PbGe2SiO8 (Cmmm) was studied in GGA-PBEsol, where its transverse speed of sound in a polycrystal equals 3.925 km/s and its elastic Debye temperature equals 603.1 K. KBiGe2P4 (I-4) was studied in PET-OMat-S (machine-learned potential), where its energy of formation equals 0.1 eV/atom. Within r2SCAN+D3(BJ), W3NbS5Se3 (P3m1) is found to have an energy of formation of -0.9 eV/atom. Within SevenNet-0 (machine-learned potential), LaPd2Si2 (lanthanum palladium silicide) (I4/mmm) is found to have a volume of 18 Å³/atom. Within B3LYP, CdS (P63mc) (on the lattice of CdSe) is found to have a calculated smallest direct gap of 1.941 eV. Experiment gives unstrained CdS (P63mc) a band gap of 2.42 eV (bulk). Sr2BiNbO6 (P4/mmm) was studied in GGA-PBEsol, where its volume equals 15 Å³/atom. B2 W0.5Mo0.5 was studied in r²SCAN, where its density equals 14.66 g/cm³, its mean distance to the nearest neighbour equals 2.740 Å, its lattice constant a equals 3.164 Å and its shortest distance from W to another atom equals 2.740 Å. Within GGA-PBE, Pb3Zr2TiO9 (lead zirconium titanium oxide) (Amm2) (under biaxial strain of -1.5% in the (001) plane, other dimensions fixed) is found to have an energy relative to the unstrained cell of 7.001 meV/atom and a mean in-plane stress, positive in tension of -5.136 GPa. Within PET-OMat-S (machine-learned potential), the Pt-Cu-Al compound PtCu2Al6 (P-3m1) is found to have a volume of 17 Å³/atom. WNb2CN2 (C2) was studied in PET-MAD-S 1.6 (machine-learned potential), where its energy of formation equals -0.8 eV/atom. sodium niobate (NaNbO3) (R3m) (+1.6% (0001) biaxial strain) was studied in GGA-PBE, where its energy relative to the unstrained cell equals 4.861 meV/atom and its mean in-plane stress, positive in tension equals 3.841 GPa. Within GGA-PBEsol, indium phosphide (InP) (-2.25% axial strain in the [110] direction) is found to have a lowest optical phonon at the zone centre (negative if imaginary) of 296.4 cm⁻¹. Within PBE+D3(BJ), BiSbSeTe2 (R3m) is found to have a volume of 31 Å³/atom. Pb4SnS3Te2 (I4mm) (-2% axial strain in the [110] direction) was studied in LDA, where its mean transverse strain equals 0.222 %. Sb2Se2Te (R-3m) (+2% (0001) biaxial strain) was studied in HSE06@PBE, where its calculated smallest direct gap equals 0.416 eV. scheelite-type NaO4I (-3% (001) biaxial strain) was studied in PET-OMAD-S+D3(BJ) (machine-learned potential), where its energy relative to the unstrained cell equals 6.664 meV/atom and its mean in-plane stress, positive in tension equals -2.750 GPa.